rhombohedral Cl6CoTi (R-3, no. 148)
functional: SevenNet-l3i5 (machine-learned potential)
E_f: -1.10 eV per atom